Simulation summary

Calculations on boron in an interstitial position in ZnInGaO4 (No. 160) with hybrid DFT (HSE06) (remark: this charge state isn't settled) yield a shortest B–O bond length, q = +3 of 1.37 angstrom. Calculations on niobium replacing silicon in low quartz (SiO2) (in its lowest form at each charge) with DFT (r2SCAN) (remark: the supercell may bias an open shell's anisotropy; not checked against measurements) yield a minimum principal component of the elastic dipole tensor, charge state -1, Fermi level at the valence band maximum (positive for expansion) of 1.6 eV, a second-largest principal value of the elastic dipole tensor Pij at q = -1 with the Fermi level at the valence band edge (positive sign for expansion) of 4.4 eV and a highest elastic dipole principal value for the defect with charge -1, Fermi level at the top of the valence band (expansion positive) of 8.7 eV.